PdTaNbSe6 (Cm), sheet, 2 layers by PBE+D3(BJ) => mean nearest-neighbour distance 2.532 Å, z_max − z_min of the atomic positions 9.999 Å, avg. interlayer spacing 6.079 Å